Calculated properties

orthorhombic CuGaTiSe3 (Cmcm) by r²SCAN => states at the Fermi level per eV per atom of its element (Ga 4s) 0.005, states at the Fermi level per eV per atom of its element (Ga 4p) 0.008, states at the Fermi level per eV per atom of its element (Cu 3d) 0.024, states at the Fermi level per eV per atom of its element (Ti 3d) 0.30, states at the Fermi level per eV per atom of its element (Se 4p) 0.030
Sc4Rh12P (Im-3m) by r²SCAN => states at the Fermi level per eV per atom of its element (Sc 3d) 0.49, states at the Fermi level per eV per atom of its element (Rh 4d) 0.91, states at the Fermi level per eV per atom of its element (P 3p) 0.15
hexagonal La5Ag3 (P6_3/mcm) by r²SCAN => states at the Fermi level per eV per atom of its element (La 5d) 1.34, states at the Fermi level per eV per atom of its element (La 4f) 0.14, states at the Fermi level per eV per atom of its element (Ag 4d) 0.071
tetragonal Ti3TaRu2 (P4/mmm) by r²SCAN => states at the Fermi level per eV per atom of its element (Ti 3d) 0.71, states at the Fermi level per eV per atom of its element (Ta 5d) 0.79, states at the Fermi level per eV per atom of its element (Ru 4d) 0.17
NaIr4P12 (Im-3) by r²SCAN => states at the Fermi level per eV per atom of its element (Ir 5d) 0.40, states at the Fermi level per eV per atom of its element (P 3p) 0.30
tetragonal CrPt9Al2 (P4/mmm) by r²SCAN => states at the Fermi level per eV per atom of its element (Cr 3d) 2.11, states at the Fermi level per eV per atom of its element (Pt 5d) 0.89, states at the Fermi level per eV per atom of its element (Al 3p) 0.11
monoclinic Nb6O13 (C2/m) by r²SCAN => states at the Fermi level per eV per atom of its element (Nb 4d) 0.93, states at the Fermi level per eV per atom of its element (O 2p) 0.068
Y2PtSi (Amm2) by r²SCAN => states at the Fermi level per eV per atom of its element (Y 4d) 0.52, states at the Fermi level per eV per atom of its element (Pt 5d) 0.19, states at the Fermi level per eV per atom of its element (Si 3p) 0.52
tetragonal Sr2NiSn8 (P4/mmm) by r²SCAN => states at the Fermi level per eV per atom of its element (Sr 4d) 0.25, states at the Fermi level per eV per atom of its element (Ni 3d) 0.51, states at the Fermi level per eV per atom of its element (Sn 5s) 0.071, states at the Fermi level per eV per atom of its element (Sn 5p) 0.32
orthorhombic Y2NiRuZn (Imm2) by r²SCAN => states at the Fermi level per eV per atom of its element (Y 4d) 0.59, states at the Fermi level per eV per atom of its element (Ni 3d) 0.49, states at the Fermi level per eV per atom of its element (Ru 4d) 0.75, states at the Fermi level per eV per atom of its element (Zn 3d) 0.015
monoclinic HfMn3P2 (C2/m) by r²SCAN => states at the Fermi level per eV per atom of its element (Hf 5d) 0.44, states at the Fermi level per eV per atom of its element (Mn 3d) 0.58, states at the Fermi level per eV per atom of its element (P 3p) 0.11
tetragonal CaMoNiP2 (I-4m2) by r²SCAN => states at the Fermi level per eV per atom of its element (Ca 3d) 0.23, states at the Fermi level per eV per atom of its element (Mo 4d) 0.99, states at the Fermi level per eV per atom of its element (Ni 3d) 0.28, states at the Fermi level per eV per atom of its element (P 3p) 0.17